Calculated properties

compound; symmetry; method; result
NbNi₂Al₅; I4/mmm; HSE06; "second-order elastic constant C33 252.4 GPa; second-order elastic constant C44 110.2 GPa; νH 0.228; longitudinal sound velocity vl (polycrystalline) 7.286 km/s; transverse acoustic velocity vT in polycrystalline form 4.325 km/s; Debye temperature from elastic constants 594.3 K"
barium metaniobate; Pbcn; PBEsol; hole effective mass (harmonic mean over directions) 3.376 m_0